Relaxed structures from a DFT study of these cases:
- the step along [011] on the (100) surface of Co (Fm-3m); unreconstructed, one layer high, from the vicinal (5 -1 1) surface with terraces 6.1 Å wide
- the (5 -1 1) surface of Co (Fm-3m); unreconstructed, vicinal to (100)

They can include metastable forms, forms that only their symmetry keeps from distorting, and reference structures, such as a clean host or a free molecule. Many lattices were held, and may come from another functional.

A slab (26 Co atoms, net moment 42.8 μB), relaxed in PBEsol:
26
Lattice="2.4482 0 0 1.2241 6.3607 0 0 0 28.7" pbc="T T F"
Co 1.224 2.369 6.125
Co 1.224 4.7 6.735
Co 2.448 0.693 7.312
Co 2.448 3.073 8.007
Co 2.448 5.421 8.676
Co 1.224 1.403 9.327
Co 1.224 3.767 10.029
Co 1.224 6.122 10.672
Co 2.448 2.115 11.343
Co 2.448 4.475 12.016
Co 1.224 0.472 12.68
Co 1.224 2.825 13.346
Co 1.224 5.186 14.016
Co 2.448 1.175 14.684
Co 2.448 3.536 15.354
Co 2.448 5.888 16.02
Co 1.224 1.886 16.684
Co 1.224 4.246 17.357
Co 2.448 0.239 18.028
Co 2.448 2.593 18.671
Co 2.448 4.957 19.373
Co 1.224 0.94 20.024
Co 1.224 3.288 20.693
Co 1.224 5.668 21.388
Co 2.448 1.661 21.965
Co 2.448 3.992 22.575

A slab (19 Co atoms, net moment 31.5 μB), relaxed in PBEsol:
19
Lattice="2.4482 0 0 1.2241 6.3607 0 0 0 24" pbc="T T F"
Co 2.448 4.267 6.108
Co 1.224 0.24 6.726
Co 1.224 2.59 7.301
Co 1.224 4.968 7.992
Co 2.448 0.951 8.672
Co 2.448 3.292 9.313
Co 2.448 5.656 10.016
Co 1.224 1.654 10.673
Co 1.224 4.001 11.327
Co 0 0 12
Co 2.448 2.359 12.673
Co 2.448 4.707 13.327
Co 1.224 0.705 13.984
Co 1.224 3.069 14.687
Co 1.224 5.409 15.328
Co 2.448 1.392 16.008
Co 2.448 3.771 16.699
Co 2.448 6.121 17.274
Co 1.224 2.094 17.892
